cubic VNb$_{6}$In (Pm-3, No. 200); SOGGA11; computed electronic band gap: 0.00 eV
C54 TiSi2 (Fddd), +1.6% biaxial strain in the (100) plane; HSEsol; computed electronic band gap: 0.00 eV; vs experimental value: unstrained TiSi2 (face-centred orthorhombic, Fddd): band gap = 0 eV (a metal, no gap)
ZrNbB4 (Pmma), 2 + 2 superlattice; r2SCAN; computed electronic band gap: 0.00 eV
hexagonal NaBC (P-6m2, No. 187); MN12-SX; computed electronic band gap: 0.90 eV
orthorhombic CsAuHgTe$_{2}$ (Cmme, No. 67); vdW-DF3-opt2; computed electronic band gap: 0.71 eV
W3MoSe8 (P-6m2); rVV10; computed electronic band gap: 0.85 eV
tetragonal B$_{2}$AsP (P-4m2, No. 115); HSE06; computed electronic band gap: 1.81 eV
tetragonal RbNaLi$_{2}$Se$_{2}$ (P4mm, No. 99); TASK; computed electronic band gap: 4.55 eV
trigonal tristrontium dinitride (P-3m1, No. 164); PBEsol; computed electronic band gap: 0.00 eV
anatase-type TaNO; TASK; computed electronic band gap: 2.42 eV; vs experimental value: TaNO (P21/c): band gap = 2.5 eV (approximate value)
trigonal Al$_{6}$PAs$_{2}$Sb$_{3}$ (P3m1, No. 156); HISS+SOC; computed electronic band gap: 1.21 eV
tetragonal AlB$_{2}$N$_{3}$ (P-4m2, No. 115); r2SCAN; computed electronic band gap: 2.88 eV